Computed values

aminated m-HfO2(001) with 3.8 bridging NH2/nm² and 3.8 bridging OH/nm², reaction BuSH → SBu* + H* (by S-H scission; BuSH = butanethiol), 1.06 nm² periodic slab model by r2SCAN+rVV10 (remark: the slab has a lower form) => qB(reacting Hf, TS) from Bader charge analysis 2.65 e, qB(reacting O, TS) from Bader charge analysis -1.30 e, qB(reacting S, TS) from Bader charge analysis -0.51 e, qB(reacting H, TS) from Bader charge analysis 0.43 e
α-cristobalite SiO2(101) surface with a single-silanol density of 4.9 nm⁻², reaction O-Hf(OMe)3* + H2O + H2O → O-Hf(OH)(OMe)2* + MeOH + H2O (co-reactant's ligand exchange; following O-H* + Hf(OMe)4 → O-Hf(OMe)3* + MeOH; the grafted Hf is bonded to one O and one OH of the surface), 1.63 nm² simulation cell by r2SCAN+rVV10 => net charge of the reacting Hf atom from Bader analysis of the transition state 2.73 e